Be<sub>2</sub>Sr<sub>3</sub>O<sub>5</sub> in P2<sub>1</sub>/c, hole-type charge carriers by r2SCAN + SOC => thermoelectric power at 600 K and a carrier density of 1e+18 cm⁻³ 780 μV K⁻¹, thermoelectric power at 600 K and a carrier density of 1e+19 cm⁻³ 582 μV K⁻¹, thermoelectric power at 600 K and a carrier density of 1e+20 cm⁻³ 384 μV K⁻¹, thermoelectric power at 600 K and a carrier density of 1e+21 cm⁻³ 195 μV K⁻¹
Zn<sub>2</sub>P<sub>2</sub>Se<sub>6</sub> in R-3, hole-type charge carriers by r2SCAN + SOC => thermoelectric power at 600 K and a carrier density of 1e+18 cm⁻³ 663 μV K⁻¹, thermoelectric power at 600 K and a carrier density of 1e+19 cm⁻³ 465 μV K⁻¹, thermoelectric power at 600 K and a carrier density of 1e+20 cm⁻³ 267 μV K⁻¹, thermoelectric power at 600 K and a carrier density of 1e+21 cm⁻³ 88 μV K⁻¹
AuSiAs in C2, CB electrons by HSE06 + SOC => thermoelectric power at 600 K and a carrier density of 1e+18 cm⁻³ -610 μV K⁻¹, thermoelectric power at 600 K and a carrier density of 1e+19 cm⁻³ -415 μV K⁻¹, thermoelectric power at 600 K and a carrier density of 1e+20 cm⁻³ -230 μV K⁻¹, thermoelectric power at 600 K and a carrier density of 1e+21 cm⁻³ -84 μV K⁻¹
GeTe in Pnma, hole-type charge carriers by HSE06 + SOC => thermoelectric power at 600 K and a carrier density of 1e+18 cm⁻³ 364 μV K⁻¹, thermoelectric power at 600 K and a carrier density of 1e+19 cm⁻³ 319 μV K⁻¹, thermoelectric power at 600 K and a carrier density of 1e+20 cm⁻³ 148 μV K⁻¹, thermoelectric power at 600 K and a carrier density of 1e+21 cm⁻³ 53 μV K⁻¹
Y<sub>2</sub>SiO<sub>5</sub> in Pnma, CB electrons by r2SCAN + SOC => thermoelectric power at 600 K and a carrier density of 1e+18 cm⁻³ -688 μV K⁻¹, thermoelectric power at 600 K and a carrier density of 1e+19 cm⁻³ -492 μV K⁻¹, thermoelectric power at 600 K and a carrier density of 1e+20 cm⁻³ -307 μV K⁻¹, thermoelectric power at 600 K and a carrier density of 1e+21 cm⁻³ -157 μV K⁻¹
AsTeS2 in P1, electrons by r2SCAN + SOC (remark: The undoped crystal's own electrons and holes change the coefficient by 10 μV/K or more up to 10¹⁸ per cm³ at 900 K, and the second set's often at heavier doping and lower temperature too. Those values hang on the gap, and on giving electrons and holes the same relaxation time. r2SCAN usually makes a gap too narrow. HSE06 gives these bands a gap of 1.45 eV) => thermoelectric power at 600 K and a carrier density of 1e+18 cm⁻³ -578 μV K⁻¹, thermoelectric power at 600 K and a carrier density of 1e+19 cm⁻³ -380 μV K⁻¹, thermoelectric power at 600 K and a carrier density of 1e+20 cm⁻³ -191 μV K⁻¹, thermoelectric power at 600 K and a carrier density of 1e+21 cm⁻³ -52 μV K⁻¹
diopside-type MgCaGe<sub>2</sub>O<sub>6</sub>, CB electrons by r2SCAN + SOC => thermoelectric power at 600 K and a carrier density of 1e+18 cm⁻³ -469 μV K⁻¹, thermoelectric power at 600 K and a carrier density of 1e+19 cm⁻³ -275 μV K⁻¹, thermoelectric power at 600 K and a carrier density of 1e+20 cm⁻³ -108 μV K⁻¹
NASICON-type CaTi<sub>4</sub>P<sub>6</sub>O<sub>24</sub>, hole-type charge carriers by r2SCAN + SOC (remark: The holes are so heavy that they may hop rather than move in bands, which the calculation assumes) => thermoelectric power at 600 K and a carrier density of 1e+18 cm⁻³ 822 μV K⁻¹, thermoelectric power at 600 K and a carrier density of 1e+19 cm⁻³ 623 μV K⁻¹, thermoelectric power at 600 K and a carrier density of 1e+20 cm⁻³ 424 μV K⁻¹, thermoelectric power at 600 K and a carrier density of 1e+21 cm⁻³ 222 μV K⁻¹
Ag<sub>6</sub>SbAsS<sub>6</sub> in R3, CB electrons by HSE06 + SOC => thermoelectric power at 600 K and a carrier density of 1e+18 cm⁻³ -584 μV K⁻¹, thermoelectric power at 600 K and a carrier density of 1e+19 cm⁻³ -387 μV K⁻¹, thermoelectric power at 600 K and a carrier density of 1e+20 cm⁻³ -202 μV K⁻¹, thermoelectric power at 600 K and a carrier density of 1e+21 cm⁻³ -75 μV K⁻¹
DyOF in R-3m, holes by HSE06 hybrid DFT => thermoelectric power at 600 K and a carrier density of 1e+18 cm⁻³ 777 μV K⁻¹, thermoelectric power at 600 K and a carrier density of 1e+19 cm⁻³ 578 μV K⁻¹, thermoelectric power at 600 K and a carrier density of 1e+20 cm⁻³ 380 μV K⁻¹, thermoelectric power at 600 K and a carrier density of 1e+21 cm⁻³ 182 μV K⁻¹
WYN<sub>3</sub> in C2/c, hole-type charge carriers by HSE06 + SOC => thermoelectric power at 600 K and a carrier density of 1e+18 cm⁻³ 633 μV K⁻¹, thermoelectric power at 600 K and a carrier density of 1e+19 cm⁻³ 435 μV K⁻¹, thermoelectric power at 600 K and a carrier density of 1e+20 cm⁻³ 245 μV K⁻¹, thermoelectric power at 600 K and a carrier density of 1e+21 cm⁻³ 108 μV K⁻¹
ABW-type LiZnPO<sub>4</sub>·H<sub>2</sub>O, CB electrons by HSE06 + SOC => thermoelectric power at 600 K and a carrier density of 1e+18 cm⁻³ -502 μV K⁻¹, thermoelectric power at 600 K and a carrier density of 1e+19 cm⁻³ -306 μV K⁻¹, thermoelectric power at 600 K and a carrier density of 1e+20 cm⁻³ -130 μV K⁻¹
AgAsO3 in R-3, holes by HSE06 + SOC => thermoelectric power at 600 K and a carrier density of 1e+18 cm⁻³ 799 μV K⁻¹, thermoelectric power at 600 K and a carrier density of 1e+19 cm⁻³ 600 μV K⁻¹, thermoelectric power at 600 K and a carrier density of 1e+20 cm⁻³ 402 μV K⁻¹, thermoelectric power at 600 K and a carrier density of 1e+21 cm⁻³ 206 μV K⁻¹
CH<sub>3</sub>CsN<sub>2</sub>O in P2<sub>1</sub>2<sub>1</sub>2<sub>1</sub>, hole-type charge carriers by r2SCAN + SOC (remark: The holes are so heavy that they may hop rather than move in bands, which the calculation assumes) => thermoelectric power at 600 K and a carrier density of 1e+18 cm⁻³ 794 μV K⁻¹, thermoelectric power at 600 K and a carrier density of 1e+19 cm⁻³ 595 μV K⁻¹, thermoelectric power at 600 K and a carrier density of 1e+20 cm⁻³ 397 μV K⁻¹, thermoelectric power at 600 K and a carrier density of 1e+21 cm⁻³ 202 μV K⁻¹
SnZnMgO<sub>4</sub> in Imma, hole-type charge carriers by r2SCAN + SOC => thermoelectric power at 600 K and a carrier density of 1e+18 cm⁻³ 825 μV K⁻¹, thermoelectric power at 600 K and a carrier density of 1e+19 cm⁻³ 627 μV K⁻¹, thermoelectric power at 600 K and a carrier density of 1e+20 cm⁻³ 429 μV K⁻¹, thermoelectric power at 600 K and a carrier density of 1e+21 cm⁻³ 240 μV K⁻¹
C<sub>12</sub>H<sub>16</sub>Br<sub>2</sub>N<sub>2</sub>Na<sub>2</sub>O<sub>7</sub>S<sub>2</sub> in C2, CB electrons by r2SCAN + SOC (remark: The electrons are so heavy that they may hop rather than move in bands, which the calculation assumes) => thermoelectric power at 600 K and a carrier density of 1e+18 cm⁻³ -776 μV K⁻¹, thermoelectric power at 600 K and a carrier density of 1e+19 cm⁻³ -577 μV K⁻¹, thermoelectric power at 600 K and a carrier density of 1e+20 cm⁻³ -378 μV K⁻¹, thermoelectric power at 600 K and a carrier density of 1e+21 cm⁻³ -174 μV K⁻¹